[r²SCAN+rVV10] LaCuOSe(102) with a Bi2OS2(001) overlayer: work of separation = 0.752 J/m², shortest distance across = 2.65 Å, interface dipole = 0.357 eV
[r²SCAN+rVV10] AlGa3N4(010) [wurtzite (11-20)] with a PtSb(10-10) overlayer (remark: this method failed a lab check: work of separation): work of separation = 1.09 J/m²
[r²SCAN+rVV10] ZnGa2O4(110) with an Ag3PO4(110) overlayer: work of separation = 1.33 J/m², shortest distance across = 1.94 Å, interface dipole = -1.53 eV
[r²SCAN+rVV10] MgNb2O6(010) with a BaGeF6(01-12) overlayer: work of separation = 0.821 J/m², shortest distance across = 2.04 Å, interface dipole = -0.563 eV
[r²SCAN+rVV10] CaO(100) with a TaB(001) overlayer (remark: this method failed a lab check: work of separation): work of separation = 1.44 J/m²
[r²SCAN+rVV10] Ta3N5(001) with a Gd3NbO7(100) overlayer: work of separation = 2.31 J/m², shortest distance across = 2.01 Å, interface dipole = -2.50 eV
[r²SCAN+rVV10] Bi2SiO5(100) with a Cu(100) overlayer (remark: this method failed a lab check: work of separation): work of separation = 1.26 J/m²
[r²SCAN+rVV10] P4/nmm ZrSiS(001) on Fm-3m Cu(110), fit 3: work of separation = 1.56 J/m², shortest distance across = 2.18 Å, contact potential = 0.295 eV